DFT-r2SCAN gives the (311) surface of CdIn2S4 (Fd-3m, No. 227) (remark: may be polar) a surface energy of 0.62 J/m2.
DFT-r2SCAN gives the (01-15) surface of WMo7 (R-3m) a surface energy of 3.31 J/m2.
DFT-r2SCAN gives the (101) surface of Cu6SnWS8 (P-4m2) a surface energy of 0.49 J/m2.
DFT-r2SCAN predicts that the (021) surface of Sc2Cu2Si3 (Cmcm) has a surface energy of 1.56 J/m2.
DFT-r2SCAN gives the (11-1) surface of Fe2Co13 (C2/m, No. 12) a surface energy of 2.73 J/m2.
r²SCAN+rVV10 predicts that the (112) surface of LiReO2F4 (P-421m, No. 113) has a surface energy of 0.26 J/m2.
r²SCAN+rVV10 predicts that the (10-10) surface of SrMo3Te3 (P63/m, No. 176) has a surface energy of 0.47 J/m2.
r²SCAN+rVV10 gives the (10-1) surface of Y6CN2 (C2/m, No. 12) a surface energy of 1.24 J/m2.
DFT-r2SCAN gives the (100) surface of MnNi7 (Fm-3m) a surface energy of 2.48 J/m2.
DFT-r2SCAN predicts that the (150) surface of Y3Ge7 (Cmmm, No. 65) has a surface energy of 0.68 J/m2.
DFT-r2SCAN predicts that the (010) surface of Cu2CdSiSeS3 (Cm, No. 8) has a surface energy of 0.60 J/m2.
DFT-r2SCAN gives the (110) surface of CaY2Ge4O12 (Cmme, No. 67) (remark: may be polar) a surface energy of 1.42 J/m2.
DFT-r2SCAN gives the (111) surface of Ti3B2 (P4/mbm, No. 127) a surface energy of 2.79 J/m2.
r²SCAN+rVV10 gives the (211) surface of SnGe7 (P-43m, No. 215) a surface energy of 1.18 J/m2.
DFT-r2SCAN gives the (101) surface of Cd3Zn12RuSe16 (I-42m, No. 121) a surface energy of 0.39 J/m2.
r²SCAN+rVV10 gives the (211) surface of K2Sn2O3 (I213) a surface energy of 0.71 J/m2.